{"compound": "gamma-YPS", "space_group": "P21/c, No. 14", "method": "PBEsol", "shortest distance from Y to another atom [Å]": 2.236}